Computed values

Crystal, Space group, Theory, Remark, Heat of formation [eV per atom]
TiRuNbN3, P3m1, BLYP, doubtful: it includes the strain energy of another functional's geometry, -0.82
HgGa2S4, Aem2, r2SCAN, -, -0.65
ordered W0.5Mo0.5NBr, "P-6m2, #187", PBE, -, 0.36
VMo3S8, "Imm2, #44", PET-MAD-S 1.6 (machine-learned potential), doubtful: it includes the strain energy of another functional's geometry, -1.00
Rb2InFeO4, "P21/m, #11", PBE+U, -, -1.76
Na2SnPbI6, P4/m, PBEsol, doubtful: it includes the strain energy of another functional's geometry, -0.91
InB5P6, P-62m, PBE+D3(BJ), -, 0.23
TiZn, R-3m, MACE-MPA-0 (machine-learned potential), -, -0.02
CuPtMn2, "F-43m, #216", PBEsol, not the ground state, 0.08
K2NiO2, "I4/mmm, #139", PBE, doubtful: it includes the strain energy of another functional's geometry, -1.17
Mn3O2F4, Pmn21, RPBE, doubtful: it includes the strain energy of another functional's geometry, -2.18
Nb4Ni3P8, "P-4m2, #115", PBEsol, doubtful: it includes the strain energy of another functional's geometry, -0.73